When the neutral point defect Geᵢ in AuCu₂GeTe₄ [I4̄2m] (periodic cell with 32 atoms) is calculated with SG4, the density of states within about 0.4 eV of the Fermi level is 0.306 states/eV per atom.